| Compound | Symmetry | Functional | Result |
|---|---|---|---|
| TiLaTeO$_{6}$ | No. 149 | r2SCAN | atomic volume 13.9 A^3/atom |
| AcSF | P4/nmm | r2SCAN | average Bader volume of Ac 22.0 Å3; average Bader volume of S 28.5 Å3; average Bader volume of F 12.7 Å3 |
| Ru$_{2}$CoLa$_{2}$ | No. 71 | r2SCAN | net magnetic moment μ 0.57 μB/atom |
| Pu$_{2}$MgRb$_{2}$Se$_{6}$ | No. 12 | r²SCAN+rVV10 | formation energy -1.55 eV/atom |
| AlCu$_{2}$Pd$_{4}$La | No. 166 | r2SCAN | absorption cross section per unit volume of a small sphere in water from 400 to 700 nm 21 μm²/μm³; absorption cross section per unit volume of a small sphere in water from 700 to 1350 nm 4.6 μm²/μm³ |
| RbCuFe2Cl8 | C2/m | r²SCAN+U+rVV10 | average electron effective mass 6.40 m0 |
| ZnCo$_{3}$P$_{4}$O$_{14}$ | No. 14 | r²SCAN+U shifted to the HSE06 gap | photon energy hν at the 1 per micron onset of direct absorption 4.55 eV; calculated absorption onset energy minus bandgap 0.18 eV; photon energy hν at the 10 per micron onset of direct absorption 6.54 eV; direct-transition absorption coefficient α(589 nm) 0.00 per μm; ideal solar cell efficiency η (thickness L = 0.5 μm, direct absorption) 0.0 % |
| C$_{4}$H$_{4}$BrN$_{2}$O$_{3}$Rb | No. 14 | r²SCAN+rVV10 | average electron effective mass 8.10 m0 |